Computed values

With r2SCAN, we obtain for Rh₅NiSe₈ in F4̄3m an energy of formation of -0.5 eV per atom.